Simulation summary

HSE06 on r²SCAN geometries predicts that Mo_Ti-doped cubic SrTiO3 (Pm-3m) at 12.5% Ti-site occupancy (2.1×10^21 cm^-3) (neutral dopants on a regular lattice, r2SCAN cell of the dopant-free crystal, SOC off) (remark: not checked against measurements; its carriers are neither clearly free nor bound; the conduction band edge is ill-defined) has a doping-induced shift of the lowest majority-spin CBM sublevel of -1.524 eV, a spectral weight of the lowest CBM-derived majority-spin level of 14 %, an energy change from undoped to doped crystal for the second-lowest majority-spin sublevel of the conduction band minimum of -1.266 eV, a majority-spin spectral weight of the second-lowest split conduction-band-edge level of 15 %, a third-lowest conduction band edge sublevel shift on doping (majority spin) of -0.788 eV and a share of spectral weight in the third-lowest sublevel of the split CBM, majority spin of 18 %.
r²SCAN on r²SCAN+rVV10 geometries predicts that γ-InSe (R3m) with Sn on 6.25% of the In sites (1.1×10²¹ cm⁻³) (bulk layered crystal, periodic array of neutral dopants, site beside 3 Se and 1 In (in its layer's upper half, along z), at the undoped r2SCAN+rVV10 lattice, site symmetry 3m, no spin-orbit coupling) (remark: not checked against measurements; another form is close in energy, and other methods may prefer it; its carriers are neither clearly free nor bound; the conduction band edge is ill-defined) has an energy shift on doping of the lowest component of the split conduction band minimum of -0.433 eV, a spectral weight of the lowest level of the split conduction band edge of 48 %, a ΔE of the second-lowest split CBM level (doped minus undoped) of 0.185 eV and an unfolded spectral weight of the second-lowest component of the split conduction band minimum of 50 %.
r²SCAN predicts that In-substituted cubic ZnS (F-43m) ([In] = 8.0×10²⁰ cm⁻³, 3.12% of Zn sites) (neutral dopants on a regular lattice, r2SCAN cell of the dopant-free crystal, SOC off) (remark: not checked against measurements; its carriers are neither clearly free nor bound; the conduction band edge is ill-defined) has a doping-induced shift of the lowest majority-spin CBM sublevel of -0.439 eV, a spectral weight of the lowest CBM-derived majority-spin level of 54 %, an energy change from undoped to doped crystal for the second-lowest majority-spin sublevel of the conduction band minimum of 0.296 eV and a majority-spin spectral weight of the second-lowest split conduction-band-edge level of 44 %.
HSE06 on r²SCAN+rVV10 geometries gives HfS2 (P-3m1) with Br replacing 2.08% of the S atoms, i.e. 6.2×10²⁰ Br atoms per cm³ (non-SOC calculation, bulk layered phase, ordered array of charge-neutral dopants, undoped lattice constants from r2SCAN+rVV10) (remark: not checked against measurements) an energy shift on doping of the lowest component of the split conduction band minimum of -0.111 eV, a spectral weight of the lowest level of the split conduction band edge of 26 %, a ΔE of the second-lowest split CBM level (doped minus undoped) of -0.024 eV, an unfolded spectral weight of the second-lowest component of the split conduction band minimum of 63 %, a doping-induced conduction band edge shift ΔEc for the third split level from the bottom of 0.115 eV and a spectral weight of the third-lowest level into which the conduction band edge splits of 10 %.
HSE06 on r²SCAN geometries gives F-43m BP with [C_B] = 2.7×10²¹ cm⁻³ (6.25% of B sites) (neutral dopants on a regular lattice, r2SCAN cell of the dopant-free crystal, SOC off) (remark: not checked against measurements) an energy shift on doping of the lowest component of the split conduction band minimum of -0.271 eV, a spectral weight of the lowest level of the split conduction band edge of 89 %, a ΔE of the second-lowest split CBM level (doped minus undoped) of 0.611 eV and an unfolded spectral weight of the second-lowest component of the split conduction band minimum of 9 %.
LAK on r²SCAN geometries gives Mn-doped 4H-SiC (P6₃mc, 1.56% of Si sites substituted, 7.6×10²⁰ cm⁻³) (ordered neutral k-site dopants, 4 C neighbors, undoped-host lattice (r2SCAN), site sym. 3m, w/o SOC) (remark: not checked against measurements; another form is close in energy, and other methods may prefer it; the conduction band edge is ill-defined) a ΔE on doping of the lowest split CBM level (minority spin) of -0.174 eV, a minority-spin spectral weight of the lowest CBM sublevel of 47 %, a change in energy with doping of the next-to-lowest level split from the bottom of the conduction band, for minority spin of 0.100 eV, a minority-spin spectral weight carried by the second-lowest level arising from the splitting of the conduction band minimum (CBM) of 29 %, a change on doping of the energy of the third-lowest level split off the conduction band edge, minority-spin channel of 0.425 eV and a spectral weight of the third-lowest component of the split conduction band edge, spin minority of 8 %.
HSE06 on r²SCAN+rVV10 geometries gives 2H-stacked MoSe2 (P63/mmc) in which ruthenium substitutes for 4.17% of the molybdenum atoms (impurity density 6.7×10²⁰ cm⁻³) (3D bulk layered phase, charge-neutral ordered dopants, undoped r2SCAN+rVV10 cell, mm2 dopant site, no spin-orbit) (remark: not checked against measurements; another form is close in energy, and other methods may prefer it; the conduction band edge is ill-defined) an energy shift on doping of the lowest component of the split conduction band minimum of -0.189 eV, a spectral weight of the lowest level of the split conduction band edge of 18 %, a ΔE of the second-lowest split CBM level (doped minus undoped) of -0.078 eV, an unfolded spectral weight of the second-lowest component of the split conduction band minimum of 20 %, a doping-induced conduction band edge shift ΔEc for the third split level from the bottom of 0.008 eV and a spectral weight of the third-lowest level into which the conduction band edge splits of 40 %.
LAK on r²SCAN geometries gives SiGe (F-43m) with S replacing 1.56% of the Si atoms (3.7×10²⁰ cm⁻³) (long-range-ordered alloy, periodic impurities in the neutral charge state, lattice vectors from r2SCAN before doping, defect point group -43m, SOC off) (remark: not checked against measurements; another form is close in energy, and other methods may prefer it; its carriers are neither clearly free nor bound; the conduction band edge is ill-defined) an energy shift on doping of the lowest component of the split conduction band minimum of -0.277 eV, a spectral weight of the lowest level of the split conduction band edge of 24 %, a ΔE of the second-lowest split CBM level (doped minus undoped) of 0.006 eV, an unfolded spectral weight of the second-lowest component of the split conduction band minimum of 44 %, a doping-induced conduction band edge shift ΔEc for the third split level from the bottom of 0.123 eV and a spectral weight of the third-lowest level into which the conduction band edge splits of 30 %.
HSE06 on r²SCAN geometries gives InAlP2 (P-4m2) with Te on 3.12% of the P sites (6.8×10²⁰ cm⁻³) (ordered alloy, periodic array of neutral dopants, at the undoped r2SCAN lattice, no spin-orbit coupling) (remark: not checked against measurements) an energy shift on doping of the lowest component of the split conduction band minimum of -0.228 eV, a spectral weight of the lowest level of the split conduction band edge of 44 %, a ΔE of the second-lowest split CBM level (doped minus undoped) of 0.017 eV and an unfolded spectral weight of the second-lowest component of the split conduction band minimum of 50 %.
LAK on r²SCAN geometries gives O-substituted 3C-SiC (F-43m, 1.56% of the Si sublattice, dopant concentration 7.6×10²⁰ cm⁻³) (neutral dopants in a periodic supercell, undoped r2SCAN lattice parameters, C2v site symmetry, without SOC) (remark: not checked against measurements) a doping-induced shift of the lowest majority-spin CBM sublevel of 0.069 eV, a spectral weight of the lowest CBM-derived majority-spin level of 65 %, an energy change from undoped to doped crystal for the second-lowest majority-spin sublevel of the conduction band minimum of 0.143 eV and a majority-spin spectral weight of the second-lowest split conduction-band-edge level of 30 %.